GGA-PBEsol gives HfTi2NbN4 (space group P-6m2) a bulk modulus of 296 GPa.